Calculated properties

At the r2SCAN+rVV10 level, trigonal BaYInBr<sub>6</sub> (barium yttrium indium bromide) in P-31c, #163 shows a mean Ba Bader volume of 29.0 Å3, a mean Y Bader volume of 14.8 Å3, a mean In Bader volume of 32.5 Å3 and a mean Br Bader volume of 43.2 Å3.
According to DFT (r2SCAN), Ti5TaRu6 in Immm has a mean Ti Bader volume of 9.2 Å3, a mean Ta Bader volume of 13.2 Å3 and a mean Ru Bader volume of 19.4 Å3.
At the DFT (r2SCAN) level, monoclinic FeAu<sub>2</sub> intermetallic in C2/m, #12 shows a mean Fe Bader volume of 11.0 Å3 and a mean Au Bader volume of 18.4 Å3.
According to DFT (r2SCAN), triclinic WPd<sub>7</sub>Pt<sub>4</sub> intermetallic in P-1, #2 has a mean W Bader volume of 13.2 Å3, a mean Pd Bader volume of 14.4 Å3 and a mean Pt Bader volume of 16.5 Å3.
According to DFT (r2SCAN), orthorhombic TiCu<sub>2</sub> intermetallic in Cmcm, #63 has a mean Ti Bader volume of 10.5 Å3 and a mean Cu Bader volume of 14.4 Å3.
At the DFT (r2SCAN) level, tetragonal LaY<sub>3</sub>Mn<sub>4</sub>Si<sub>4</sub> (lanthanum yttrium manganese silicide) in P4mm, #99 shows a mean La Bader volume of 24.7 Å3, a mean Y Bader volume of 17.6 Å3, a mean Mn Bader volume of 14.1 Å3 and a mean Si Bader volume of 26.7 Å3.
At the DFT (r2SCAN) level, tetragonal NiGaS<sub>2</sub> (nickel gallium sulfide) in P-4m2, #115 shows a mean Ni Bader volume of 13.2 Å3, a mean Ga Bader volume of 12.6 Å3 and a mean S Bader volume of 22.9 Å3.
According to r2SCAN+rVV10, TlHgPS4 in P21/m has a mean Tl Bader volume of 30.5 Å3, a mean Hg Bader volume of 21.3 Å3, a mean P Bader volume of 9.8 Å3 and a mean S Bader volume of 27.0 Å3.
According to DFT (r2SCAN), MgTeO4 in Cmmm has a mean Mg Bader volume of 4.6 Å3, a mean Te Bader volume of 8.8 Å3 and a mean O Bader volume of 13.3 Å3.
At the r2SCAN+U level, triclinic Ca<sub>2</sub>Fe(BO<sub>3</sub>)<sub>2</sub> in P-1, #2 shows a mean Ca Bader volume of 11.6 Å3, a mean Fe Bader volume of 9.3 Å3, a mean B Bader volume of 1.5 Å3 and a mean O Bader volume of 13.5 Å3.
At the DFT (r2SCAN) level, rhombohedral Ca<sub>2</sub>Au<sub>3</sub>Sn<sub>2</sub> intermetallic in R-3m, #166 shows a mean Ca Bader volume of 13.5 Å3, a mean Au Bader volume of 28.0 Å3 and a mean Sn Bader volume of 24.6 Å3.
At the r2SCAN+rVV10 level, trigonal W<sub>3</sub>MoSe<sub>4</sub>S<sub>4</sub> in P3m1, #156 shows a mean W Bader volume of 13.3 Å3, a mean Mo Bader volume of 13.4 Å3, a mean Se Bader volume of 23.2 Å3 and a mean S Bader volume of 21.5 Å3.
At the DFT (r2SCAN) level, tetragonal Zr<sub>12</sub>In<sub>3</sub>Ga intermetallic in P4/mmm, #123 shows a mean Zr Bader volume of 19.9 Å3, a mean In Bader volume of 28.4 Å3 and a mean Ga Bader volume of 25.1 Å3.
At the DFT (r2SCAN) level, orthorhombic MgSeO<sub>4</sub> in Pnma, #62 shows a mean Mg Bader volume of 4.9 Å3, a mean Se Bader volume of 7.9 Å3 and a mean O Bader volume of 15.4 Å3.
At the r2SCAN+U level, BaCoNbO5 in C2/c shows a mean Ba Bader volume of 23.2 Å3, a mean Co Bader volume of 10.2 Å3, a mean Nb Bader volume of 9.0 Å3 and a mean O Bader volume of 14.6 Å3.
According to DFT (r2SCAN), LiCmP4O12 in C2/c has a mean Li Bader volume of 3.1 Å3, an average QTAIM atomic volume of Cm of 16.8 Å3, a mean P Bader volume of 2.8 Å3 and a mean O Bader volume of 16.2 Å3.
According to r2SCAN+rVV10, triclinic SnC<sub>5</sub>ONH<sub>4</sub>SCl in P-1, #2 has a mean Cl Bader volume of 32.5 Å3.
At the r2SCAN+U level, triclinic CoFeV<sub>4</sub>O<sub>12</sub> (cobalt iron vanadium oxide) in P1, #1 shows a mean Co Bader volume of 9.2 Å3, a mean Fe Bader volume of 9.3 Å3, a mean V Bader volume of 7.4 Å3 and a mean O Bader volume of 15.9 Å3.
At the DFT (r2SCAN) level, orthorhombic Ru<sub>3</sub>Ga<sub>2</sub>Ge (ruthenium gallium germanide) in Cmmm, #65 shows a mean Ru Bader volume of 15.8 Å3, a mean Ga Bader volume of 10.8 Å3 and a mean Ge Bader volume of 11.9 Å3.
According to DFT (r2SCAN), Ca5Pd2Ag2 in Cmce has a mean Ca Bader volume of 15.7 Å3, a mean Pd Bader volume of 36.6 Å3 and a mean Ag Bader volume of 42.5 Å3.
According to r2SCAN+rVV10, rhombohedral Rb<sub>6</sub>CaBr<sub>8</sub> (rubidium calcium bromide) in R-3, #148 has a mean Rb Bader volume of 28.3 Å3, a mean Ca Bader volume of 13.8 Å3 and a mean Br Bader volume of 43.2 Å3.
According to DFT (r2SCAN), rhombohedral YNiRh<sub>2</sub> intermetallic in R-3m, #166 has a mean Y Bader volume of 14.5 Å3, a mean Ni Bader volume of 13.2 Å3 and a mean Rh Bader volume of 18.4 Å3.
At the DFT (r2SCAN) level, rhombohedral Ti<sub>2</sub>BiS (titanium bismuth sulfide) in R3m, #160 shows a mean Ti Bader volume of 11.2 Å3, a mean Bi Bader volume of 30.7 Å3 and a mean S Bader volume of 21.1 Å3.
At the DFT (r2SCAN) level, tetragonal V<sub>2</sub>NiSi (vanadium nickel silicide) in P4/mmm, #123 shows a mean V Bader volume of 10.3 Å3, a mean Ni Bader volume of 13.2 Å3 and a mean Si Bader volume of 14.9 Å3.